NbTiWSi6 [P2] | r²SCAN | density of states within about 0.2 eV of the Fermi level 0.321 states/eV per atom